Computed values

When MgHfNb2 in Pmm2 (at 8 GPa) is calculated with PBEsol, the density of states within about 0.2 eV of the Fermi level is 1.023 states/eV per atom. We ran r2SCAN on hexagonal CaHgAs in P63/mmc (remark: doubtful) and found that its density of states within about 0.2 eV of the Fermi level is 0.376 states/eV per atom. We ran LDA on Cu in Im-3m (at 9 GPa) and found that its density of states within about 0.2 eV of the Fermi level is 0.284 states/eV per atom, its mean Fermi velocity is 11.40 10⁵ m/s and its enthalpy relative to the hcp structure is 31.62 meV/atom. We ran PBE on tetragonal ordered Hf0.5Zr0.5N in P4/mmm (at the lattice parameters of HfTiN2) and found that its density of states within about 0.2 eV of the Fermi level is 0.284 states/eV per atom, its mean Fermi velocity is 10.72 10⁵ m/s, its shear modulus (Hill average) is 198.0 GPa, its Young's modulus (Hill average) is 508.4 GPa, its elastic constant C11 is 640.1 GPa and its elastic constant C12 is 361.5 GPa.